First-principles data

GGA-PBE run on ordered In0.5Ga0.5Te (space group I222), +0.75% uniaxial strain along [100] finished: elastic strain energy = 0.219 meV per atom, uniaxial stress σ (positive in tension) = 0.367 GPa
MACE-MPA-0 (machine-learned potential) run on TiBiFe2O6 (space group R3), -2.4% uniaxial strain along [0001] finished: elastic strain energy = 2.423 meV per atom, uniaxial stress σ (positive in tension) = -2.654 GPa
GGA-PBEsol run on Ge13Si (space group R3m), +3% biaxial strain in the (10-10) plane, other dimensions held finished: elastic strain energy = 19.86 meV per atom, avg. in-plane stress (+ = tension) = 4.384 GPa
PET-OMat-S (machine-learned potential) run on α-calcium hydride, -1.6% biaxial strain in the (010) plane finished: elastic strain energy = 2.052 meV per atom, avg. in-plane stress (+ = tension) = -1.702 GPa
GFN1-xTB (tight binding) run on In3AlN4 (space group Pc), +2% biaxial strain in the (001) plane finished: elastic strain energy = 5.485 meV per atom, avg. in-plane stress (+ = tension) = 2.691 GPa
GGA-PBE run on CdZn2O3 (space group Cmc21), -2% biaxial strain in the (001) plane finished: elastic strain energy = 5.910 meV per atom, avg. in-plane stress (+ = tension) = -3.417 GPa
DFT-LDA run on InCu3O2 (space group P2), +3.6% biaxial strain in the (001) plane finished: elastic strain energy = 1.562 meV per atom, avg. in-plane stress (+ = tension) = 0.608 GPa
CHGNet 0.3.0+D3(BJ) (machine-learned potential) run on rhombohedral BaTiO3 (space group R3m), +1.6% biaxial strain in the (10-10) plane, other dimensions held finished: elastic strain energy = 5.295 meV per atom, avg. in-plane stress (+ = tension) = 3.483 GPa